Computed values

With r2SCAN, we obtain for Sc2TiAlC (P4/mmm) an E$_f$ of -0.69 eV atom⁻¹.
Calculations on Rb$_2$In$_2$As$_2$O (C2/m, #12) with MS2 (remark: doubtful: it includes the strain energy of another functional's geometry) yield an E$_f$ of -0.80 eV atom⁻¹.
Calculations on Sc$_4$CS$_2$ (Cmmm, #65) with HSE06 yield an E$_f$ of -1.47 eV atom⁻¹.
Calculations on Heusler VCo$_2$Al with AM05 yield an E$_f$ of -0.42 eV atom⁻¹.